{"formula": "Ge2STe", "sg": "P21/m, no. 11", "case": "(110) face, 9.9 Å thick", "xc": "HSE06", "conduction band minimum below the vacuum level [eV]": 4.2}
{"formula": "TiSn3S2Se6", "sg": "Cm, no. 8", "case": "ultrathin sheet, 1-layer-thick film", "xc": "HSE06+D3", "conduction band minimum below the vacuum level [eV]": 5.7}
{"formula": "NaBi2NbO6", "sg": "P21/c, no. 14", "case": "(010) face, 9.1 Å thick", "xc": "r2SCAN", "conduction band minimum below the vacuum level [eV]": 3.1}
{"formula": "TiSnS3Se", "sg": "Imm2, no. 44", "case": "(110) face, 15.1 Å thick", "xc": "HSE06", "conduction band minimum below the vacuum level [eV]": 5.4}
{"formula": "KPdH", "sg": "Cmcm", "case": "(100) surface, 13.6 Å film", "xc": "r2SCAN+SOC", "conduction band minimum below the vacuum level [eV]": 2.5}
{"formula": "antifluorite Rb2O", "sg": "Fm-3m", "case": "(110) surface, 4.7 Å film", "xc": "HSE06", "conduction band minimum below the vacuum level [eV]": 1.0}
{"formula": "Hg2ZnTe3", "sg": "I-4m2, no. 119", "case": "(100) face, 11.2 Å thick", "xc": "r2SCAN", "conduction band minimum below the vacuum level [eV]": 4.2}
{"formula": "In2GaAs3", "sg": "C2221, no. 20", "case": "(110) face, 11.3 Å thick", "xc": "PBEsol", "conduction band minimum below the vacuum level [eV]": 3.9}